Formula & Symmetry & System & Theory & Electronic DOS in a window of about ±0.4 eV centered on the Fermi energy [states/eV per atom] \\
\hline
ordered MgAl0.5In0.5 & P2/m, #10 & - & PBEsol & 0.394 \\
Br2 Cu1 Ga1 I2 & C2/m, #12 & - & LDA & 0.360 \\
O2 Rh1 & P4_2/mnm, #136 & neutral hydrogen in an interstitial position, 24-atom host supercell & PBE & 0.559 \\
ordered Zr0.5Ti0.5Si & Pmn2_1, #31 & - & PBE & 0.359 \\
Te4 Ti5 & I4/m, #87 & neutral titanium antisite on the tellurium site, 27-atom host supercell & PBEsol & 0.895 \\
N1 Nb1 Ta1 & P31m, #157 & neutral niobium antisite on the tantalum site, 27-atom host supercell & r²SCAN & 0.377 \\
Cu1 Pt1 Sn2 & P-6m2, #187 & - & PBEsol & 0.368 \\
TiTaWN3 & P3m1 & neutral W-on-Ti antisite, 24-atom cell & LAK & 0.195 \\